Computed values

Crystal & Space group & Case & Functional & Remark & E_f [eV] \\
\hline
MgZn6S7 & #160 & neutral Zn monovacancy (site 3 of 6), relative to the pure elements, supercell of 42 atoms & DFT-PBEsol & doubtful & 4.2 \\
In2AlP3 & #4 & neutral Al monovacancy, relative to the pure elements, supercell of 24 atoms & hybrid DFT (HSE06) & doubtful: it includes the strain energy of another functional's geometry & 4.9 \\
CrMnFeGa & #216 & neutral H at an interstitial site, relative to the pure elements, supercell of 32 atoms & DFT-PBEsol & - & 0.6 \\
Hf5VC2N4 & #156 & neutral native C interstitial, relative to the pure elements, supercell of 48 atoms & SevenNet-0 (machine-learned potential) & - & 2.1 \\
Pb3Sn2Se4Te & Cm & neutral Pb vacancy (site 3 of 3), 30-atom cell, from the pure elements & LAK & doubtful: it includes the strain energy of another functional's geometry & 1.2 \\
BaMgAu & #187 & neutral Au antisite on the Mg site, relative to the pure elements, supercell of 24 atoms & hybrid DFT (HSE06) & doubtful: it includes the strain energy of another functional's geometry & -0.8 \\
Rh3IrGe4 & #6 & neutral C at an interstitial site, relative to the pure elements, supercell of 32 atoms & hybrid DFT (HSE06) & doubtful: it includes the strain energy of another functional's geometry & 1.6 \\
YPtAs & #194 & neutral As antisite on the Pt site, relative to the pure elements, supercell of 36 atoms & r2SCAN+SOC & doubtful: it includes the strain energy of another functional's geometry & 2.4 \\
Li10N3Br & P-6m2 & neutral Xe interstitial, 28-atom cell, from the pure elements & DFT (r2SCAN) & - & 3.8 \\
ordered ZrSe1.5Te0.5 & - & neutral Se antisite on the Te site in a sheet, relative to the pure elements, supercell of 36 atoms & hybrid DFT (HSE06) & doubtful: it includes the strain energy of another functional's geometry & -0.7 \\
antiperovskite La3InO & Pm-3m & neutral O vacancy, 40-atom cell, from the pure elements & DFT-PBEsol & - & 7.1 \\
VRh2Ga & #139 & neutral Ga antisite on the vanadium site, relative to the pure elements, supercell of 32 atoms & BLYP & doubtful: it includes the strain energy of another functional's geometry & 0.4 \\
MgRu4FeGa2 & #123 & neutral Mg antisite on the Ga site (8-fold site), relative to the pure elements, supercell of 32 atoms & optPBE-vdW & not the ground state; doubtful: it includes the strain energy of another functional's geometry & 1.1 \\
ordered Sn0.6Si0.4 & #8 & neutral Sn monovacancy (site 5 of 6), 30-atom host supercell, Si-rich regime & MS1 & doubtful: it includes the strain energy of another functional's geometry & 1.4 \\
Cu2SiSe4 & #121 & neutral Cu monovacancy, relative to the pure elements, supercell of 35 atoms & vdW-DF3-opt1 & doubtful: it includes the strain energy of another functional's geometry & 1.3 \\
WTi3O8 & #10 & neutral Ti monovacancy (site 2 of 2), relative to the pure elements, supercell of 24 atoms & LAK & doubtful: it includes the strain energy of another functional's geometry & 6.8 \\